Computed values

- α-Al₂O₃ (space group R3̄c, #167), lithium substituting for aluminum (Li_Al), spin magnetic moments of 0 and 1 μB in charge states 0 and -1, respectively: HISS + one-dimensional multiphonon theory with HSE06 coupling (remark: one vibration describes it poorly; other routes probably dominate; such values missed their lab check badly, and real capture can be far faster) hole capture cross section by direct multiphonon emission at room temperature for the defect in charge state -1 1.8e-24 cm²